DFT results

Q: What does HSE06 hybrid DFT give for Al4NiPt2Rh (Imm2, orthorhombic) (-2.4% uniaxial strain along [010], other dimensions held)?
A: The density of states within about 0.4 eV of the Fermi energy is 0.315 states/eV per atom.

Task: estimate the MACE-MPA-0 (machine-learned potential) result for Ce2Cl5O2 (Cmmm, orthorhombic).
Answer: bulk modulus 27 GPa

Q: What does PBEsol+DMFT give for MoN (molybdenum mononitride) (P63/mmc, hexagonal)?
A: The largest persistent d-electron local moment in the paramagnet is 0.052 μ_B, the maximum equal-time d-shell moment is 1.669 μ_B and the m*/m_band is 1.114.

Q: What does DFT (PBEsol) give for Hg3PbTe4 (P-43m, cubic) (remark: without LO-TO splitting)?
A: The top zone-centre optical mode is 121 cm⁻¹.

Task: estimate the DFT (PBEsol) result for BaO6SrZr2 (Pmm2, orthorhombic) (on the lattice of BaSrTi2O6).
Answer: theoretical VBM–CBM gap 3.46 eV

Q: What does DFT (PBEsol) give for CaCsFeH6Rb (P3m1, trigonal) (remark: without LO-TO splitting)?
A: The top zone-centre optical mode is 1553 cm⁻¹.

Q: What does DFT (PBEsol) give for Mg5Y (P4/mmm, tetragonal)?
A: The volume is 23.7 A^3/atom.

Q: What does DFT-LDA give for B6As (R-3m)?
A: The volume is 8.9 A^3/atom.

Q: What does DFT (PBEsol) give for Mn3W4 (R-3m, rhombohedral) (on the lattice of W4Mo3)?
A: The net spin moment is 0.59 Bohr magnetons per atom.

Q: What does DFT (PBEsol) give for Ge2HfNiPt2 (P-4m2, tetragonal)?
A: The density of states within about 0.2 eV of the Fermi energy is 0.557 states/eV per atom.

Task: estimate the optB88-vdW result for NbSe6W2 (Cm, monoclinic).
Answer: density of states within about 0.2 eV of the Fermi energy 0.417 states/eV per atom

Q: What does SevenNet-l3i5 (machine-learned potential) give for Au3CeLi2 (P4/mmm, tetragonal)?
A: The single-crystal elastic constant C44 is 29.57 GPa and the polycrystalline Poisson's ratio ν (Hill average) is 0.370.

Task: estimate the OFR2 result for Ca2CuP2Pd (P-6m2, hexagonal) (+2% biaxial strain in the (0001) plane).
Answer: volume 19.4 A^3/atom

Task: estimate the DFT (PBEsol) result for ZrRe2Pd9 (P4/mmm).
Answer: net spin moment 0.36 Bohr magnetons per atom

Task: estimate the PET-OMat-S (machine-learned potential) result for pseudocubic cadmium indium selenide.
Answer: VRH shear modulus G 14.46 GPa, polycrystalline Young's modulus (Hill) 37.00 GPa, single-crystal elastic constant C11 40.17 GPa, single-crystal elastic constant C12 26.69 GPa, single-crystal elastic constant C13 19.99 GPa and single-crystal elastic constant C33 39.25 GPa

Task: estimate the r2SCAN meta-GGA result for GeZrO3 (P4mm).
Answer: volume 14.0 A^3/atom

Task: estimate the r2SCAN meta-GGA result for CuGa2PS2 (I-4m2, tetragonal) (+3% uniaxial strain along [001]).
Answer: theoretical VBM–CBM gap 0.82 eV

Q: What does MACE-MPA-0 (machine-learned potential) give for Sc3IrCu2Al3 (P-62m)?
A: The formation enthalpy is -0.63 eV atom⁻¹.

Q: What does HSE06 hybrid DFT give for TaRuCoAl (Pmmm)?
A: The formation enthalpy is -0.64 eV atom⁻¹.

Q: What does AM05 give for C2SbSnZr4 (P-6m2, hexagonal) (at 3 GPa)?
A: The density of states within about 0.2 eV of the Fermi energy is 0.476 states/eV per atom.

Q: What does evGW0@r2SCAN give for C8H2Cl4O4 (C2/m, monoclinic) (at 3 GPa)?
A: The theoretical lowest direct bandgap is 5.793 eV.

Q: What does DFT (PBEsol) give for NiP3Si2 (Cc, monoclinic)?
A: The density of states within about 0.4 eV of the Fermi energy is 0.364 states/eV per atom and the energy relative to the Imm2 ordering is 19.85 meV/atom.

Q: What does r2SCAN meta-GGA give for SrTiSb2 (R-3m)?
A: The unit-cell parameter a is 4.191 Å, the cell length c is 22.44 Å, the density is 5.531 g/cm^3 and the mean distance to the closest neighbouring atom is 2.960 Å.

Q: What does DFT-LDA give for BeCdHgSe3 (Cm, monoclinic) (remark: doubtful: it includes the strain energy of another functional's geometry)?
A: The formation enthalpy is -0.46 eV atom⁻¹.